Computed values

## SiO2/4H-SiC(1-100), O atom (bonded to 2 Si at 1.60 to 1.61 Å with an angle of 155°; 5.3 Å from the defect's centre; 6.1 Å into the amorphous SiO2 from the other interface) at an O vacancy (charge +1; spin moment 1 μB; 4.6 Å into the amorphous SiO2 from the interface) in a stack
PBEsol ΔSCF on HSE06 geometries results
remark: atoms' shifts narrowly missed their lab check; one small model of the interface; the mean of any spin-split line; atoms move off their sites
core-level O 1s binding-energy shift (relative to the same atom without the defect): 0.14 eV

## hydroxylated α-Al2O3(0001) with 15.3 bridging OH/nm², reaction O-H* + Sb(OEt)3 → O-Sb(OEt)2* + EtOH (first ligand exchange), A = 1.37 nm² per surface cell
r2SCAN+rVV10 results
remark: this method missed its lab check on barriers
activation barrier (from the adsorbed state): 0.69 eV
transition-state energy (relative to the separated reactants): -0.59 eV
reverse barrier (from the adsorbed products): 0.03 eV
overall barrier (largest rise from any state to a later one, desorption included): 0.69 eV

## gas-phase dissociative ionization e⁻ + SiI(NMe2) → SiI + NMe2⁺ (rearranged) + 2 e⁻
ωB97M-V//ωB97X-D3(BJ) results
remark: not checked against measurements
thermochemical threshold energy at 0 K: 9.72 eV

## gas-phase abstraction TaH3Cp2 + O → TaH2Cp2 + OH
ωB97X-D3(BJ) results
Hirshfeld charge on the Ta in the first product: 0.26 e
O-H distance (new bond in the second product): 0.98 Å
O-H Mayer bond order (new bond in the second product): 0.99
Hirshfeld charge on the O in the second product: -0.17 e

## NH2-terminated α-cristobalite SiO2(101) (4.9 NH2/nm²), gain peak (mostly the antisymmetric N-H stretch of NH2 bonded to Si) in the infrared difference spectrum (after less before, reacting groups only, field normal to the surface, 20 cm-1 line width) of the step N-H* + HfCl4 → N-HfCl3* + HCl, in-plane cell area of 1.6 nm²
r2SCAN+rVV10 results
remark: such values missed their lab check in r2SCAN+rVV10; one of several forms of this termination; the product may have lower forms
harmonic wavenumber: 3556 cm-1

## gallium zinc oxide (amorphous, 5 Ga per 1 Zn), O atom (neighbours Ga at 1.82 Å (which has 4 O), Ga at 1.92 Å (5 O), Ga at 1.98 Å (5 O)), defect-free, melt-quenched sample 6, broadened by 1 eV, energy scale aligned to the experimental peak of ZnO
r2SCAN with half a core hole results
remark: not checked against measurements; a learned potential made the glass
peak cross-section of the O K-edge absorption (1st of 3 peaks): 1.02 Mb
peak cross-section of the O K-edge absorption (2nd of 3 peaks): 1.09 Mb
peak cross-section of the O K-edge absorption (3rd of 3 peaks): 0.74 Mb

## AlH2F adsorbed on Al-terminated NiAl(100)
rev-vdW-DF2 results
remark: this method missed its lab check on binding energies
harmonic free energy of adsorption at 10 Pa (200 °C): -1.32 eV
harmonic free energy of adsorption at 10 Pa (300 °C): -1.07 eV
harmonic free energy of adsorption at 10 Pa (400 °C): -0.82 eV

## m-ZrO2 (101) slab in vacuum (P21/c, 8 cation layers), with 3 adsorbed H2O per face in a 42 Å² surface unit cell
r2SCAN+rVV10 results
remark: the same calculation in HSE06 missed its lab check; sensitive to the arrangement of H; the k-mesh can miss a band edge
ionisation energy (from the bulk band edge, mean of both faces): 6.17 eV

## amorphous Si2N2O whose surface holds 1.7 NH2, 3.4 OH and 3.4 NH per nm², following adsorption of 6.8 HCl per nm², surface area of 1.18 nm² per cell
r2SCAN+rVV10 results
remark: a rebuilt layer, which a real surface needn't reach; one patch of a glass that a learned potential made; the starting surface has a lower form
mean Bader charge (added Cl bonded to 1 Si): -0.78 e
mean Cl-Si bond length (added Cl bonded to 1 Si): 2.037 Å

## C-type lanthana, calcium replacing lanthanum, 24d Wyckoff site with 6 oxygen neighbors, average site–O distance 2.45 Å
HSE06 hybrid DFT results
remark: a charge may not be stable; not checked against measurements
highest stable charge: 2 e

## non-crystalline In–Ga–Zn oxide with [In]:[Ga]:[Zn] = 1:3:2, O atom (bonded to 2 Ga and 2 Zn; 3.43 Å from the defect) at interstitial H (charge -1; as a hydroxyl; nearest metals Zn at 2.4 Å, Ga at 2.4 Å, In at 2.7 Å, Zn at 2.8 Å and Zn at 2.8 Å)
LAK on r2SCAN geometries results
remark: such values missed their lab check; a learned potential made the glass; metals trap two of the electrons, and in HSE06 such forms are almost never as stable as charge +1; the sign means little, as η is near 1
quadrupole coupling C_Q of ¹⁷O: 1.77 MHz

## Ge(111), with one H on each top Ge atom, etch step (*Ge)GeF3 + H(g) → *Ge• + GeHF3(g) (H• breaking the last Ge-Ge back bond), 1.25 nm² cell
HSE06-D3(BJ)//r2SCAN+rVV10 with a ωB97M-V cluster correction results
remark: r2SCAN+rVV10 missed its lab check on barriers; no saddle was found; semilocal DFT tends to lower or remove radicals' barriers
overall barrier (largest rise from any state to a later one, desorption included): 0.30 eV

## amorphous In-Ga oxide (In:Ga = 1:1), Ga atom (neighbours O at 1.84, 1.89, 1.91 and 2.24 Å; H at 1.66 Å; nearest metal Ga at 2.98 Å; 1.66 Å from the defect) at an O vacancy holding one H (charge +1; as H on metal; the missing O was bonded to 2 In and 1 Ga; nearest metals Ga at 1.7 Å, In at 2.2 Å, In at 2.3 Å, In at 3.6 Å and In at 3.7 Å)
LAK ΔSCF on r2SCAN geometries results
remark: not checked against measurements; a learned potential made the glass; without the cell's charged background, about 0.2 eV higher per unit of positive charge
core-level Ga 2p binding-energy shift (relative to its element's mean in the defect-free film): 0.06 eV

## gallium zinc oxide (amorphous, 2 Ga per 1 Zn), Ga atom (with a share of the trapped electrons; neighbours O at 1.86, 1.86 and 1.97 Å; nearest metal Ga at 2.57 Å; 1.44 Å from the defect) at an O vacancy (charge 0; the missing O was bonded to 2 Ga and 1 Zn; nearest metals Ga at 1.4 Å, Zn at 1.7 Å, Ga at 1.8 Å, Zn at 3.3 Å and Ga at 3.5 Å)
r2SCAN ΔSCF results
remark: not checked against measurements; a learned potential made the glass
core-level Ga 2p binding-energy shift (relative to its element's mean in the defect-free film): -0.32 eV

## gas-phase ligand exchange Ni(CH2CHCH2)Cp + Ga(CH3)3 → Ni(CH3)Cp + Ga(CH2CHCH2)(CH3)2
PBE0-D3(BJ)//ωB97X-D3(BJ) results
remark: not checked against measurements
reaction enthalpy at 298 K: 104.1 kJ/mol

## wurtzite AlN (space group P63mc), B on Al's site next to Ca on Al's site, charge 0, spin 1/2, about Cs symmetry, nucleus: N with 3 Al at 1.91 to 1.92 Å, with the most spin
r2SCAN on HSE06 geometries results
remark: in a test radical the isotropic part was over 25% off the all-electron value
isotropic ¹⁴N hyperfine coupling a: 47.7 MHz
axial ¹⁴N hyperfine coupling b (A∥ = a + 2b): 36.4 MHz

## non-crystalline In–Ga–Zn oxide with [In]:[Ga]:[Zn] = 3:1:1, 12 non-hydroxyl O atoms (those within 4 Å of the defect) at interstitial H (charge -1; as a hydroxyl; nearest metals In at 2.4 Å, In at 2.7 Å, In at 2.7 Å, In at 3.0 Å and Ga at 3.2 Å)
r2SCAN meta-GGA results
remark: not checked against measurements; a learned potential made the glass; the structure isn't a minimum in HSE06; it may ionize in a larger cell; metals trap two of the electrons, and in HSE06 such forms are almost never as stable as charge +1; without the cell's charged background, about 0.2 eV higher per unit of positive charge
mean initial-state O 1s binding-energy shift (relative to the same atoms without the defect): -0.05 eV

## β-Si3N4(0001) with NH2 and NH coverages of 6.0 and 6.0 nm⁻², band of the bend of NH bonded to Hf and Si (one mode per cell) at the reacting site before the step N-Hf(NH2)(NEtMe)2* + NH3 → N-Hf(NH2)2(NEtMe)* + HNEtMe (earlier: Hf(NEtMe)4 binds at N-H and loses NEtMe as HNEtMe, then NH3 replaces the grafted group's NEtMe with NH2, releasing HNEtMe), in-plane cell area of 1.5 nm²
r2SCAN+rVV10 results
share of the named motion in the band: 65 %

## adsorbate-free Ir(111), C atom (bonded to 3 H and C; one of 6 alike) of intact adsorbed W(NtBu)2(NMe2)2, θ = 0.63 nm⁻²
r2SCAN on r2SCAN+rVV10 geometries results
remark: a charge-transfer final state, so the main line may lie higher
Bader charge of C (with the core hole, counting its charge): -1.08 e
adsorbate's gain of Bader electrons with the core hole (which overstates the charge transfer): 0.57

## Ru(Me-amd)2(CO)2 adsorbed on Ru(0001) precovered with 5.7 CO per nm², 1.59 nm² cell, Me-amd: N,N'-dimethylacetamidinate
rev-vdW-DF2 results
longest Ru-N bond length within the adsorbate: 2.21 Å
longest Ru-C bond length within the adsorbate: 2.20 Å
longest C-O bond length within the adsorbate: 1.21 Å

## near-interface Ge vacancy in SiO2/Si0.75Ge0.25(110) (Si0.75Ge0.25 pseudomorphic to Si), at a depth of 4.8 Å in the Si0.75Ge0.25 from interface 1, with 1 Ge + 3 Si as nearest neighbors
HSE06 hybrid DFT results
remark: one site in one model; a nearby site is lower; a lower state of another sort isn't counted; the carrier is trapped on other atoms nearby; this method missed its lab check
transition level above valence band of Si0.75Ge0.25 (0/-1): 0.50 eV
transition level below conduction band of Si0.75Ge0.25 (0/-1): 0.39 eV
transition level above valence band of amorphous SiO2 (0/-1): 4.32 eV
transition level below conduction band of amorphous SiO2 (0/-1): 3.15 eV

## Mo3Si (space group Pm-3n), Co on Mo's site
PBEsol on r2SCAN geometries results
remark: not checked against measurements
solution energy (against bulk Co and bulk Mo): 1.11 eV

## elementary step CH2CH* → CH2* + CH* on Ti5Si3(0001) with mixed Si/Ti termination
harmonic transition-state theory on r2SCAN+rVV10//rev-vdW-DF2 results
remark: the same calculation in rev-vdW-DF2 missed its lab check on barriers; run without spin, with rev-vdW-DF2's change with spin added; the program warned about an electronic state
log10 of the forward rate constant in s⁻¹ (200 °C): 1.8
log10 of the forward rate constant in s⁻¹ (300 °C): 3.8
log10 of the forward rate constant in s⁻¹ (400 °C): 5.2
log10 of the backward rate constant in s⁻¹ (300 °C, per site at unit coverages): -2.3

## individual Na atom on the (111) surface of Al
DFT (PBEsol) results
remark: the same calculation in r2SCAN+rVV10 missed its lab check on metal adatoms
adsorption energy from the free atom (negative if bound): -1.524 eV